Calculated properties

* tetragonal YZnNiGe2 in I-4m2, No. 119, La substituting for Y (La(Y)), 1 in 5: optB88-vdW (remark: doubtful: it includes the strain energy of another functional's geometry) energy of substitution -0.15 eV
* hexagonal Zr3Ru3Ge2Si in P-62m, No. 189: MACE-MPA-0 (machine-learned potential) ΔE_f -0.87 eV per atom